Simulation summary

* monoclinic ZnP3O9 [Cc]: r²SCAN Zn 3d orbital occupancy per atom 9.9, barycentre of the filled part of the Zn 3d band referenced to the Fermi energy -3.78 eV, P 3p orbital occupancy per atom 1.1, barycentre of the filled part of the P 3p band referenced to the Fermi energy -5.89 eV, O 2p orbital occupancy per atom 5.0, barycentre of the filled part of the O 2p band referenced to the Fermi energy -3.07 eV
* Ta2Nb5Sn [I4/mmm]: r²SCAN density of states at the Fermi level 1.08 per eV per atom